Computed values

Task: estimate the rev-vdW-DF2//r2SCAN+rVV10 result for the reaction O-SiH2(NHtBu)* + MeOH → O-SiH2(OMe)* + tBuNH2 (co-reactant's ligand exchange; following O-H* + SiH2(NHtBu)2 → O-SiH2(NHtBu)* + tBuNH2; the grafted Si is bonded to one O of the surface) on (101)-oriented alpha-cristobalite SiO₂ with a silanol number of 4.9 OH/nm2 (all single silanols) (calculated in a cell of 1.63 square nanometers) (remark: r2SCAN+rVV10 missed its lab check on barriers; a higher saddle may lie on the way; the by-product is still bonded; the saddle covers only part of the step).
Answer: ΔE‡_rev (adsorbed products → TS) 0.11 eV

Q: What does r²SCAN give for a native Si interstitial (Siᵢ) in beta-SiC (3C polytype, charge 0, C2v symmetry, local vibrational mode: the 2nd highest of 4, mostly of atoms other than the defect's Si) (remark: may lie within the host's longitudinal optical band)?
A: The harmonic vibrational frequency is 994 cm⁻¹ and the harmonic vibrational frequency with silicon-30 substituted for the defect's silicon-28 atom is 992 cm⁻¹.

Q: What does rev-vdW-DF2//r2SCAN+rVV10 give for the reaction Zr* + F* + NH3(g) → Zr(NH2)* + HF(g) at a top Zr atom (originally bonded to 6 F; already out on the surface, 6.4 Å from its lattice site) on fluorinated monoclinic ZrO2(-111), with 18.0 F per nm² (in a rebuilt form of the surface, 1.33 nm² cell) (remark: not checked against measurements; includes a rearrangement of the surface; the surface has many rebuilt forms, and lower ones may exist; the surface is metastable, as it has a lower form)?
A: The reaction energy ΔE for taking up the ligand is 1.17 eV.

Task: estimate the ωB97M-V/C-PCM//B3LYP-D4 result for Si–C bond cleavage in the SiC or SiCO cluster model Si(OH)F₂-CH₂SiH₃ by NH₂O⁻ in aqueous solution (1 M etchant, 3 more waters treated explicitly, associative channel) (remark: this method missed its lab check; the change with temperature is unreliable).
Answer: log10 of the pseudo-first-order Eyring rate constant per bond in s⁻¹ at 80 °C and 1 mol/L etchant -5.4

Q: What does rev-vdW-DF2 + harmonic transition-state theory give for near-surface diffusion of O away from the bulk in Al/Rh-terminated RhAl(110) (from the preferred subsurface site in the top 2.15 Å to the preferred adsorption site, at 1.3 O atoms per nm²) (remark: not checked against measurements)?
A: The log₁₀(k/s⁻¹) at 200 °C is 12.0, the log₁₀(k/s⁻¹) at 300 °C is 12.0 and the log₁₀(k/s⁻¹) at 400 °C is 12.1.

Task: estimate the optB88-vdW on rev-vdW-DF2 geometries result for an ordered monolayer of the carboxylic acid C13H26O2 (R-COOH → RCOO* + ½ H2, R = dodecyl) on clean niobium (110) surface (4.34 molecules/nm², 1 per cell) (remark: not checked against measurements; a carboxylate has bent over, and binds through its carbon too).
Answer: reaction energy per molecule relative to the uncoated surface and gas-phase molecules (negative = favorable) -4.50 eV

Task: estimate the G0W0@r2SCAN + r2SCAN relaxation energies result for Co substituting for Zr (Co_Zr) in Pb₂ZrTiO₆ (lead zirconium titanium oxide) (space group R3m, #160) (remark: less sure for a partly filled d or f shell; the host's gap is unsure; not converged with the cell's size; not checked against measurements).
Answer: transition level ε(0/-1) measured from the VBM 0.96 eV

Q: What does r2SCAN+rVV10//rev-vdW-DF2 give for CH2 adsorbed on Ru(10-15) precovered with 7.4 CH3 per nm² (1.35 nm² cell) (remark: the same calculation in rev-vdW-DF2 missed its lab check on clean surfaces)?
A: The ΔE_f [CH₄(g)/H₂(g) reference] is 0.97 eV and the ΔE_ads relative to the clean surface (positive = weaker adsorption) is 0.66 eV.

Q: What does ωB97M-V//ωB97X-D3(BJ) give for the gas-phase abstraction Mo(PhEt)2 + CH3 → Mo(cyclo[C(CHCH3)CHCHCHCHCH])(PhEt) + CH4 (PhEt: ethylbenzene)?
A: The Eckart tunneling correction factor for the highest transition state at 100 °C is 10, the Eckart tunneling correction factor for the highest transition state at 200 °C is 3.8, the Eckart tunneling correction factor for the highest transition state at 300 °C is 2.4 and the Eckart tunneling correction factor for the highest transition state at 400 °C is 1.9.

Q: What does r2SCAN+rVV10 give for the band of the symmetric N-H stretch of hydrogen-bonded NH2 bonded to Si (2 modes per cell) at the reacting site before the step N-H* + SiMe3(NMe2) → N-SiMe3* + HNMe2 on NH₂/NH-terminated β-Si₃N₄(10-10) (4.5 NH₂ nm⁻², 4.5 NH nm⁻²) (cell covering 1.3 square nanometres) (remark: such values missed their lab check in r2SCAN+rVV10; rough for a hydrogen-bonded group)?
A: The Morse-corrected vibrational frequency is 3258 cm⁻¹.

Task: estimate the DD-r2SCAN result for the vacancy-Al pair (V_O–Al_Ga) in monoclinic Ga₂O₃ (O site: 3-fold Ga coordination, mean distance 1.91 Å, Ga site: 6-fold O coordination, mean distance 2.00 Å, net moment 1 μB (q = +1) and 0 μB (q = 0), metastable geometry for q = 0) (remark: one charge is never the lowest (negative U); the pair isn't bound at some charges; such values missed their lab check).
Answer: E_rel (q = +1, from the q = 0 geometry) 2.05 eV and E_rel (q = 0, from the q = +1 geometry) 1.37 eV

Task: estimate the ωB97X-D3(BJ) result for the transition state of the gas-phase ligand exchange AlH(CH3)2 + Si(CH3)3(N(CH3)2) → Al(N(CH3)2)(CH3)2 + SiH(CH3)3 (reaction path with spin multiplicity 1).
Answer: imaginary frequency magnitude 117 cm⁻¹, internuclear distance R(Al–Si) of the additional bond between the two reactant fragments 2.77 Å, order of the additional aluminum-silicon bond between the two reacting species from Mayer analysis 0.19 and Hirshfeld partial charge summed over the first reactant's atoms -0.02 e